Calculations on Y2O3 (Pbcn) with GGA-PBEsol yield a computed energy band gap of 4.29 eV. In the lab, Y2O3 (Ia-3) shows a band gap of 5.6 eV (approximate value).
Calculations on Heusler MnFe2Ge with WC yield a computed energy band gap of 0.00 eV.
With HSE06 hybrid DFT, we obtain for monoclinic Hg2Ga2S3Se (No. 8) (fixed In2Ga2S3Se cell) a computed energy band gap of 0.00 eV.
With HSE06 hybrid DFT, we obtain for tetragonal CaZnAsF (No. 129) a computed energy band gap of 1.96 eV.
With GGA-PBEsol, we obtain for trigonal Ta3RuN4 (No. 164) (fixed Mo3RuN4 cell) a computed energy band gap of 0.00 eV.
With HSE06+D3(BJ), we obtain for tetragonal LaBiO2I2 (No. 99) a computed energy band gap of 2.47 eV.
With HSE06 hybrid DFT, we obtain for hexagonal Sc3IrIn2Al3 (No. 189) a computed energy band gap of 0.00 eV.
With mBJ, we obtain for tetragonal Cs4NaLi3Se4 (No. 121) a computed energy band gap of 3.71 eV.
With HSE06 hybrid DFT, we obtain for tetragonal TaMnIr2 (No. 123) (remark: doubtful: it relaxed to a cell whose proportions differ from the given one's by over 8%) a computed energy band gap of 0.00 eV.
With HSE06 hybrid DFT, we obtain for VWGe4 (C2/m) a computed energy band gap of 0.00 eV.
Calculations on rhombohedral Be2Zn3S3Se2 (No. 160) with HSE06 hybrid DFT yield a computed energy band gap of 3.31 eV.
Calculations on tetragonal BaAuZn2Si (No. 107) with HSEsol+SOC yield a computed energy band gap of 0.00 eV.